DFT results

RbTiF4 (Cmcm); r2SCAN+U; computed band gap: 2.2 eV
Sc3RhGa3Ge2 (P-62m); r²SCAN; interband ε2 (0.5 eV): 30; interband ε2 (0.75 eV): 8.5; interband ε2 (1 eV): 16; interband ε2 (1.25 eV): 20; interband ε2 (1.5 eV): 20; interband ε2 (2 eV): 20
Pd₁₅CuIn₄ (P4/mmm); r²SCAN; formation energy: -0.4 eV per atom
V₃W₂Ru (P4/mmm); r²SCAN; volume: 14 Å³ per atom
FeAu₂InO₆ (C2/c); r2SCAN+U; electrons per atom (filled shells, In 5p): 0.7; band centre from the valence band top (filled shells, In 5p): -4.07 eV; electrons per atom (filled shells, O 2p): 5.0; band centre from the valence band top (filled shells, O 2p): -3.50 eV
V₂Mo₃ (R3̄m); r²SCAN; permittivity at 633 nm (ε1): -1.9; permittivity at 633 nm (ε2): 30
LaAcCr₂O₈ (I4̄m2); r2SCAN+U; electron density of states mass: 9.3 m_e; effective density of conduction states at 300 K: 7.1e+20 per cm³; distance to the next conduction band of its spin: 0.80 eV; distance to the conduction bottom of the other spin: 0.01 eV; hole mass: 4.4 m_e; hole density of states mass: 2.6 m_e
Cs₃U₃NpS₈ (R3̄m); r2SCAN+rVV10; volume: 32 Å³ per atom
Mg₂Zr₂CuAgAu₂ (P4̄m2); r²SCAN; unscreened plasma energy of free electrons: 3.98 eV; least unscreened plasma energy over polarisations: 3.90 eV; lowest plasmon: 12.77 eV; plasmonic quality −ε1/ε2 at 633 nm: 0.01; sunlight absorbed by an opaque piece: 44 %; daylight through a 10 nm film: 33 %
Sr₂PdSi₃ (Fmmm); r²SCAN; mean Bader charge (Sr): 1.39 e; mean Bader charge (Pd): -1.08 e; mean Bader charge (Si): -0.57 e
In₁₂Ga₄Rh₂O₁₅ (Pmn2₁); r²SCAN; electrons per atom (filled shells, Ga 4p): 0.8; band centre from the valence band top (filled shells, Ga 4p): -4.70 eV; electrons per atom (filled shells, Rh 4d): 8.4; band centre from the valence band top (filled shells, Rh 4d): -1.85 eV; electrons per atom (filled shells, O 2p): 4.9; band centre from the valence band top (filled shells, O 2p): -3.76 eV
RbTlFeCl₅ (C2/c); r2SCAN+U+rVV10; band centre from the valence band top (filled shells, Fe 3d): -5.85 eV; electrons per atom (filled shells, Cl 3p): 5.6; band centre from the valence band top (filled shells, Cl 3p): -1.82 eV